Computed values

formula & space group & case & theory & result \\
\hline
Ti6HfNb2In3 & Cmmm & -2.4% biaxial strain in the (001) plane & r2SCAN & longest distance from Ti to its first shell of neighbours 3.662 Å; strain normal to the (001) plane 3.208 % \\
HfTi$_{2}$SiO$_{8}$ & Cmm2 & at 1.5 GPa & HSE06 & longest distance from Ti to its first shell of neighbours 2.034 Å; change in volume -0.604 % \\
Ti4Ta4CrMo & P-1 & - & r2SCAN & longest distance from Ti to its first shell of neighbours 3.461 Å \\
intermetallic TiNb$_{2}$Al$_{9}$ & Fmmm & at 7.5 GPa & r2SCAN & longest distance from Ti to its first shell of neighbours 2.822 Å; change in volume -5.102 % \\
intermetallic Ti$_{4}$Co$_{7}$Ni & P2/m & at 5 GPa & r2SCAN & longest distance from Ti to its first shell of neighbours 2.844 Å; change in volume -2.104 % \\
Ti$_{2}$MoAlN$_{2}$ (titanium molybdenum aluminum nitride) & Imm2 & at 4 GPa & r2SCAN & longest distance from Ti to its first shell of neighbours 2.085 Å; change in volume -2.083 % \\
Ti$_{2}$VMoN$_{2}$ (titanium vanadium molybdenum nitride) & Imm2 & - & r2SCAN & longest distance from Ti to its first shell of neighbours 2.123 Å \\
intermetallic Ti$_{2}$Cr & Cmcm & - & r2SCAN & longest distance from Ti to its first shell of neighbours 3.068 Å \\
intermetallic TiCu$_{3}$ & Pmmn & -3% uniaxial strain along [010] & r2SCAN & longest distance from Ti to its first shell of neighbours 2.640 Å; mean transverse strain 1.053 % \\
TiSi2-type titanium digermanide & - & -0.5% uniaxial strain along [001] & r2SCAN & longest distance from Ti to its first shell of neighbours 2.918 Å; mean transverse strain 0.130 % \\
ZrGa2-type TiAl$_{2}$ & - & - & r2SCAN & longest distance from Ti to its first shell of neighbours 2.990 Å \\
ordered Hf$_{0.5}$Ti$_{0.5}$Ge$_{2}$ & Amm2 & -2.4% biaxial strain in the (001) plane & r2SCAN & longest distance from Ti to its first shell of neighbours 3.016 Å; strain normal to the (001) plane 1.926 % \\
Hf3Ti2In & Cmmm & at 1.5 GPa & r2SCAN & longest distance from Ti to its first shell of neighbours 3.159 Å; change in volume -1.336 % \\
titanium diselenide & Pbcn & -0.8% biaxial strain in the (001) plane & r2SCAN & longest distance from Ti to its first shell of neighbours 2.689 Å; strain normal to the (001) plane 0.409 % \\
pseudobrookite-type aluminum titanate & - & -1% uniaxial strain along [001] & r2SCAN & longest distance from Ti to its first shell of neighbours 2.125 Å; mean transverse strain 0.252 % \\
strontium titanate & P2$_{1}$/m & +3% uniaxial strain along [001] & r2SCAN & longest distance from Ti to its first shell of neighbours 2.029 Å \\